* C16H12O in P-1: r²SCAN+rVV10 bandgap pressure coefficient αP -96.7 meV/GPa, calculated volumetric deformation potential of the energy gap 1.09 eV, calculated aV (lowest direct gap) 1.15 eV, modulus of hydrostatic compression 11.2 GPa
* rhombohedral strontium hafnium sulfide in R3c: r2SCAN volume per atom 23.9 Å³/atom
* triclinic TiNa3P3O9N in P1: r²SCAN+U energy above the ground-state hull 0.0 meV/atom, ρ 2.82 g/cm³
* orthorhombic Zn4Au4Mg3 in Immm: r2SCAN interband imaginary permittivity ε″ at 0.5 eV 131, interband imaginary permittivity ε″ at 0.75 eV 86, interband imaginary permittivity ε″ at 1 eV 50, interband imaginary permittivity ε″ at 1.25 eV 34, interband imaginary permittivity ε″ at 1.5 eV 25, interband imaginary permittivity ε″ at 2 eV 15
* Sr2Pt2Au in C2/c: r2SCAN DOS at the Fermi level 0.27 per eV per atom
* orthorhombic Sc3Si5 in Fdd2: r2SCAN interband imaginary permittivity ε″ at 3 eV 17, interband imaginary permittivity ε″ at 5 eV 12
* orthorhombic HgNa2Te2 in Ibam: r²SCAN+rVV10 energy above the ground-state hull 16 meV/atom, cohesive energy Ec 2.31 eV atom⁻¹, ρ 5.47 g/cm³, formation energy per atom including spin-orbit coupling -0.717 eV atom⁻¹
* tetragonal Au4NiMg2 in I4/mmm: HSE06 calculated VBM–CBM gap 0.00 eV